Computed values

Compound	Symmetry	Case	Functional	Remark	Result
Sc4Se3STe2	C2	-1% biaxial strain in the (010) plane	DFT (PBEsol)	without LO-TO splitting	highest zone-center phonon 298 cm-1
NbPt2Al	P4/mmm	-	r2SCAN+rVV10	-	volume 15.1 Å³/atom
InAgLi2	F-43m	-	AM05	-	density of states within about 0.2 eV of the Fermi level 0.319 states/eV per atom; mean Fermi velocity 10.45 10⁵ m/s; Drude plasma energy (mean over directions) 7.417 eV; resistivity times mean free path, ρλ (mean over directions) 9.716 10⁻¹⁶ Ω m²
VBaSbO6	P312	-	DFT (PBEsol)	-	theoretical smallest direct gap 1.615 eV
SnPtRhMn	F-43m	-	rSCAN	doubtful: it includes the strain energy of another functional's geometry	formation energy -0.54 eV/atom
CsPH2	Imm2	-	DD-RSH-CAM	-	theoretical band gap 4.10 eV
In3As2Sb	Imm2	-	HSE06 hybrid DFT	-	theoretical smallest direct gap 0.157 eV
AlInSe3	R3c	-	DFT (PBEsol)	-	elastic constant C33 110.1 GPa; elastic constant C44 23.60 GPa; Poisson's ratio (Hill average) 0.322; longitudinal speed of sound in a polycrystal 4.423 km/s; transverse speed of sound in a polycrystal 2.266 km/s; elastic Debye temperature 267.0 K
Mg3In2O6	R3m	-	DFT (PBEsol)	-	volume 12.8 Å³/atom
Ni2NbSi2	I4/mmm	-	DFT (PBEsol)	-	density of states within about 0.2 eV of the Fermi level 0.600 states/eV per atom; shear modulus (Hill average) 87.18 GPa; Young's modulus (Hill average) 229.6 GPa; elastic constant C11 284.3 GPa; elastic constant C12 165.1 GPa; elastic constant C13 163.8 GPa
SnCaBa2Se3S	Pm	-	HSE06 hybrid DFT	-	theoretical band gap 2.21 eV
ordered Mg0.5Zn0.5O	R-3m	-	DFT (PBEsol)	-	volume 9.5 Å³/atom
ZnRhHf4	P4/mmm	-	WC	-	density of states within about 0.2 eV of the Fermi level 0.621 states/eV per atom
Lu2Se3	C2/c	-	r2SCAN-L	-	energy relative to the R-3c structure -3.82 meV/atom
CaRaSe2	R-3m	-	DFT (PBEsol)	-	volume 31.4 Å³/atom
Al2GaBSb4	Pm	-	PET-OMAD-S (machine-learned potential)	-	bulk modulus 58 GPa